First-principles data

GaO₃Sc (100) (space group C2/m, monoclinic) (19.0 Å film) was studied in GGA-PBE, where its mean distance to the nearest neighbour equals 1.905 Å, its distance between the film's outermost nuclei equals 16.84 Å and its shortest distance between two atoms equals 1.843 Å.
Within GGA-PBE, CuAl2-type NiTa₂ (101) (space group I4/mcm, tetragonal) (9.6 Å film) is found to have a mean distance to the nearest neighbour of 2.543 Å, a distance between the film's outermost nuclei of 7.960 Å and a shortest distance between two atoms of 2.434 Å.
Within GGA-PBEsol, AlCoCu (110) (space group I4mm, tetragonal) (10.0 Å film) is found to have a mean distance to the nearest neighbour of 2.399 Å, a distance between the film's outermost nuclei of 8.220 Å and a shortest distance between two atoms of 2.327 Å.
CGeSi₂ (11-20) (space group R3m, rhombohedral) (5.0 Å film) was studied in GGA-PBEsol, where its mean distance to the nearest neighbour equals 1.999 Å, its distance between the film's outermost nuclei equals 4.681 Å and its shortest distance between two atoms equals 1.807 Å.
Al₂CoCu (110) (space group P4/mmm, tetragonal) (10.2 Å film) was studied in GGA-PBE, where its mean distance to the nearest neighbour equals 2.471 Å, its distance between the film's outermost nuclei equals 8.317 Å and its shortest distance between two atoms equals 2.392 Å.
Within GGA-PBEsol, the (010) surface of Pb6S5Se (space group C2/m) (12.6 Å film) is found to have a mean distance to the nearest neighbour of 2.758 Å, a distance between the film's outermost nuclei of 10.56 Å and a shortest distance between two atoms of 2.723 Å.
MgSe₂Zn (10-10) (space group P6₃mc, hexagonal) (10.8 Å film) was studied in GGA-PBE, where its mean distance to the nearest neighbour equals 2.459 Å, its distance between the film's outermost nuclei equals 10.28 Å and its shortest distance between two atoms equals 2.315 Å.
Within PBE+D3(BJ), an isolated sheet of Ga₂SeTe (space group R3m, rhombohedral) (3 layers) is found to have a mean distance to the nearest neighbour of 2.512 Å, a height between the outermost atoms of 21.01 Å and a mean spacing of the layers of 8.058 Å.
The (010) surface of W2MoGe2Si4 (space group C2/m) (9.1 Å film) was studied in r²SCAN, where its mean distance to the nearest neighbour equals 2.545 Å, its distance between the film's outermost nuclei equals 7.453 Å and its shortest distance between two atoms equals 2.477 Å.
LaLuS₃ (100) (space group P2₁/m, monoclinic) (6.9 Å film) was studied in GGA-PBE, where its mean distance to the nearest neighbour equals 2.640 Å, its distance between the film's outermost nuclei equals 6.228 Å and its shortest distance between two atoms equals 2.498 Å.
Within GGA-PBEsol, the (110) surface of half-Heusler ScAuSn (space group F-43m) (11.3 Å film) is found to have a mean distance to the nearest neighbour of 2.740 Å, a distance between the film's outermost nuclei of 9.561 Å and a shortest distance between two atoms of 2.649 Å.
Within GGA-PBE, rhodium silicide (010) (space group P2₁/c, monoclinic) (9.2 Å film) is found to have a mean distance to the nearest neighbour of 2.390 Å, a distance between the film's outermost nuclei of 7.515 Å and a shortest distance between two atoms of 2.332 Å.
Au₂Pd (001) (space group Cmcm, orthorhombic) (10.3 Å film) was studied in GGA-PBE, where its mean distance to the nearest neighbour equals 2.852 Å, its distance between the film's outermost nuclei equals 8.199 Å and its shortest distance between two atoms equals 2.834 Å.
Within GGA-PBE, iron arsenic sulfide (001) (space group P2₁/c, monoclinic) (5.3 Å film) (remark: doubtful) is found to have a mean distance to the nearest neighbour of 2.212 Å, a distance between the film's outermost nuclei of 3.448 Å and a shortest distance between two atoms of 2.166 Å.
Within r²SCAN, the (100) surface of TaW (space group Cmmm) (4.8 Å film) is found to have a mean distance to the nearest neighbour of 2.642 Å, a distance between the film's outermost nuclei of 2.860 Å and a shortest distance between two atoms of 2.616 Å.
The (100) surface of CaMn2Ge2 (space group I4/mmm) (7.9 Å film) was studied in GGA-PBEsol, where its mean distance to the nearest neighbour equals 2.509 Å, its distance between the film's outermost nuclei equals 6.118 Å and its shortest distance between two atoms equals 2.367 Å.